First-principles data

w-GaN:Y with Y at 16.7% of cation sites, (0001) film at 0% biaxial strain, one quasi-random Ga40Y8N48 cell, uniform polarization reversal through the layered hexagonal structure by DFT-PBEsol (remark: not checked against measurements) → ferroelectric switching barrier 420.2 meV per formula unit, E$_{reversed}$ − E$_{initial}$ (dopants fixed in place) 2.4 meV per formula unit